Simulation summary

crystal & symmetry & system & theory & remark & result \\
\hline
SrHgO2 & R-3m & at 300 K & r²SCAN & - & lattice thermal conductivity 12 W/(m K); isotopically pure lattice thermal conductivity 13 W/(m K); lattice thermal conductivity in 100 nm grains 6.5 W/(m K); lattice thermal diffusivity 7.1 mm²/s; isochoric heat capacity 1.76 MJ/(m³ K); heat capacity weighted anharmonic linewidth percent of frequency 2.3 \\
CsCl-type IrGa & - & - & r²SCAN & - & mean on site force constant (Ir) 166 N/m; mean on site force constant (Ga) 147 N/m \\
Zn8Se7S & F-43m & electrons & HSE06 with spin–orbit coupling & - & Seebeck coefficient at 900 K (doping 1e+18 per cm³) -393 μV/K; Seebeck coefficient at 900 K (doping 1e+19 per cm³) -205 μV/K; Seebeck coefficient at 900 K (doping 1e+20 per cm³) -70 μV/K \\
NaCaSiO₃(OH) & P2₁ & - & r²SCAN & - & rms displacement at 298 K (H, a) 0.141 Å; rms displacement at 298 K (H, b) 0.140 Å; rms displacement at 298 K (H, c) 0.138 Å; rms displacement at 298 K (Si, a) 0.072 Å; rms displacement at 298 K (Si, b) 0.075 Å; rms displacement at 298 K (Si, c) 0.072 Å \\
Ta3Sn & Pm-3n & at 600 K & r²SCAN & metallic, and in good metals electrons carry most of the heat; by r2SCAN, their part is 4.9 W/(m K) at 300 K; the lattice part leaves out scattering by electrons, so may be too high & lattice thermal conductivity 3.3 W/(m K); isotopically pure lattice thermal conductivity 3.3 W/(m K); lattice thermal conductivity in 100 nm grains 2.9 W/(m K); lattice thermal diffusivity 1.5 mm²/s; isochoric heat capacity 2.21 MJ/(m³ K); heat capacity weighted anharmonic linewidth percent of frequency 2.5 \\
BiPtSbO₆ & P3̄1c & - & r²SCAN & - & electronic permittivity 5.95; ionic permittivity 14.8; refractive index 2.44; birefringence 0.133; reflectance below the gap 0.175; electronic polarisability 17.9 Å³ per formula unit \\
GdAlO3 perovskite & Pnma & - & r²SCAN & - & compliances at 0 K (S11) 4.18 1/TPa; compliances at 0 K (S22) 3.92 1/TPa; compliances at 0 K (S33) 3.27 1/TPa; compliances at 0 K (S12) -1.18 1/TPa; compliances at 0 K (S13) -0.82 1/TPa; compliances at 0 K (S23) -1.14 1/TPa \\
LaDy₃S₆ & P2₁/m & at 300 K & r²SCAN & - & lattice thermal conductivity 3.4 W/(m K); isotopically pure lattice thermal conductivity 3.4 W/(m K); lattice thermal conductivity in 100 nm grains 2.2 W/(m K); lattice thermal diffusivity 2.1 mm²/s; isochoric heat capacity 1.60 MJ/(m³ K); heat capacity weighted anharmonic linewidth percent of frequency 1.7 \\
bismite (bismuth(III) oxide) & - & - & r²SCAN & - & strongest infrared line 189 cm-1; strongest infrared line's intensity 843 km/mol; total infrared intensity 5363 km/mol; highest polar longitudinal frequency 568 cm-1 \\
BiNiO(AsO₄) & P1̄ & - & r2SCAN+U & without LO-TO splitting & top optical phonon 841 cm-1 \\
LaAuO₂ & Immm & at 600 K & r²SCAN & - & frequency below which heat is carried in 100 nm grains (50%) 58 cm-1; frequency below which heat is carried in 100 nm grains (90%) 249 cm-1 \\
Ca5Se4S & Immm & at 300 K & r2SCAN+rVV10 & - & lattice thermal conductivity within one 100 nm grain (a) 6.8 W/(m K); lattice thermal conductivity within one 100 nm grain (b) 7.4 W/(m K); lattice thermal conductivity within one 100 nm grain (c) 4.4 W/(m K) \\
PrOI (praseodymium oxyiodide) & P4/nmm & at 600 K & r2SCAN+rVV10 & - & frequency below which heat is carried (50%) 58 cm-1; frequency below which heat is carried (90%) 377 cm-1 \\
C₇H₁₀O₅ & P1 & - & r2SCAN+rVV10 & - & mean on site force constant (C) 799 N/m; mean on site force constant (H) 230 N/m; mean on site force constant (O) 470 N/m \\
Y₂Ru & I4/mcm & - & r²SCAN & - & plasma energy 3.3 eV; root mean square Fermi speed 0.43 ×10⁶ m/s; states of both spins at Fermi level 0.56 per eV per atom; electron phonon coupling lambda 0.38; transport electron phonon coupling 0.38; phonon energy below which half of the transport coupling lies 11 meV \\
BaCuIn₂Sn & I4mm & - & r²SCAN & - & phonon-limited resistivity at 300 K 22.0 μΩ cm \\
ZnIn₂Te₂Se₂ & P1 & - & r2SCAN and r2SCAN+rVV10 & signs depend on the cell's orientation & ions' part of the Pockels coefficient (r63) -0.87 pm/V; ions' part of the Pockels coefficient (r52) -0.32 pm/V; ions' part of the Pockels coefficient (r41) -0.34 pm/V; ions' part of the Pockels coefficient (r43) -0.42 pm/V; ions' part of the Pockels coefficient (r32) -0.26 pm/V; ions' part of the Pockels coefficient (r42) 0.42 pm/V \\
BaSiB₂Se₆ & P1 & - & HSE & - & electronic permittivity 6.16; refractive index 2.48; birefringence 0.094; reflectance below the gap 0.181; electronic polarisability 34.5 Å³ per formula unit \\
Bi₂MgTe₄ & R3̄m & electrons in the conduction band & r2SCAN with spin–orbit coupling & The undoped crystal's own electrons and holes change the coefficient by 10 μV/K or more up to 10¹⁹ per cm³ at 600 K and up to 10¹⁹ at 900 K, and the second set's often at heavier doping and lower temperature too. Those values hang on the gap, and on giving electrons and holes the same relaxation time. r2SCAN usually makes a gap too narrow. HSE06 gives these bands a gap of 0.32 eV & Seebeck coefficient at 300 K (doping 1e+18 per cm³) -320 μV/K; Seebeck coefficient at 300 K (doping 1e+19 per cm³) -154 μV/K; Seebeck coefficient at 300 K (doping 1e+20 per cm³) -48 μV/K \\
CaPO₃ & P2₁/c & - & r²SCAN & - & static permittivity 5.8 \\
K₂Bi₈Se₁₃ & C2/m & - & r2SCAN+rVV10 & without LO-TO splitting & top optical phonon 195 cm-1 \\
CrV₃Se₆ & P1̄ & - & r²SCAN & - & mean phonon frequency 163 cm-1; Debye temperature of the mean phonon frequency 312 K; widest phonon gap 0 cm-1; zero point energy 30.3 meV/atom; isochoric specific heat at 298 K 0.347 J/(g K) \\
Mg₃In₂F₈ & C2/m & - & r2SCAN+rVV10 & - & energy above hull 83 meV/atom; cohesive energy 4.55 eV/atom; density 3.59 g/cm³ \\
MnSn₄Te₅ & I4 & at 300 K & r2SCAN+rVV10 & - & lattice thermal conductivity 1.2 W/(m K); isotopically pure lattice thermal conductivity 1.2 W/(m K); lattice thermal conductivity in 100 nm grains 1.0 W/(m K); lattice thermal diffusivity 0.86 mm²/s; isochoric heat capacity 1.34 MJ/(m³ K); heat capacity weighted anharmonic linewidth percent of frequency 7.7 \\